Simulation summary

MnNbTa (space group No. 107) by r2SCAN meta-GGA → theoretical band gap with spin-orbit coupling 0.00 eV
Bi₂Pd₈Se (space group No. 12) by HSE06 hybrid DFT → theoretical band gap with spin-orbit coupling 0.00 eV
CuHfP₂ (space group No. 129) by r2SCAN meta-GGA → theoretical band gap with spin-orbit coupling 0.00 eV
Sn₃In₃Sr₂ (space group No. 47) by r2SCAN meta-GGA → theoretical band gap with spin-orbit coupling 0.00 eV